Formula & System & Theory & Remark & Average energy change of the reaction per molecule [eV] & Reaction energy for refilling the vacancy left by the most weakly bound molecule [eV] \\
\hline
a-SiO2 with a surface OH coverage of 4.1 per nm² & full inhibitor layer of (diethylamino)trimethylsilane (bound by SiMe3(NEt2) + H* → SiC3H9* + C4H11N), surface cell area 1.45 nm², 2.8 molecules nm⁻² & rev-vdW-DF2//r2SCAN+rVV10 & r2SCAN+rVV10 missed its lab check on layers' densities and losses; one patch of a glass that a learned potential made; the slab has a lower form & -0.85 & -0.59 \\